{"compound": "MnBiSbTe4", "system": "sheet", "method": "SCAN", "highest spin magnetic moment among all atomic sites [μ_B]": 4.257}